crystal; symmetry; system; functional; result
Hf4Co; Ibam; -; HLE17; DOS near EF (about ±0.2 eV) 1.171 states/eV per atom
BaSrTiRuO6; F-43m; +4.5% uniaxial strain along [111]; AM05; "DOS near EF (about ±0.2 eV) 0.329 states/eV per atom; spin polarization near the Fermi level -37.57 %; maximum site-projected spin moment 1.252 μ_B"
CoNiRhRu; #35; -; PBEsol; "DOS near EF (about ±0.2 eV) 1.800 states/eV per atom; average electron speed at the Fermi level 2.307 10⁵ m/s; spin polarization near the Fermi level -28.32 %; maximum site-projected spin moment 1.747 μ_B"
Bi2SbGaTe6; #160; -; MVS; DOS near EF (about ±0.2 eV) 0.043 states/eV per atom
PbNi6Ti; #123; -; r2SCAN; "DOS near EF (about ±0.2 eV) 0.450 states/eV per atom; modulus of rigidity (Hill average) 82.55 GPa; E_VRH 215.5 GPa; stiffness matrix element C11 268.8 GPa; stiffness matrix element C12 145.6 GPa; stiffness matrix element C13 144.1 GPa"
BiLuLa3Sb3; #38; under biaxial strain of +1.5% in the (001) plane, other dimensions fixed; HSE06; DOS near EF (about ±0.2 eV) 0.067 states/eV per atom
Zr4SiN5; #166; under 2 GPa pressure; LDA; DOS near EF (about ±0.2 eV) 0.345 states/eV per atom
Pd2TaMg; #65; in the unit cell of MgZrPd2; PBEsol; DOS near EF (about ±0.2 eV) 0.690 states/eV per atom
Hg4ZnSe2Te3; #12; in the unit cell of CdHg4Se2Te3; PBEsol; DOS near EF (about ±0.2 eV) 0.488 states/eV per atom
RuNiSrGe2; #119; under biaxial strain of +1.6% in the (100) plane, other dimensions fixed; SCAN; DOS near EF (about ±0.2 eV) 0.331 states/eV per atom
SnAlCa6O2; #225; under biaxial strain of +3% in the (001) plane, other dimensions fixed; PBEsol; "DOS near EF (about ±0.2 eV) 0.575 states/eV per atom; E_strained − E_unstrained 13.41 meV atom⁻¹; mean in-plane normal stress in the tension-positive convention 3.162 GPa"
GaNi2Eu; #194; -; AM05+U; "DOS near EF (about ±0.2 eV) 0.574 states/eV per atom; spin polarization near the Fermi level 6.69 %; maximum site-projected spin moment 6.743 μ_B"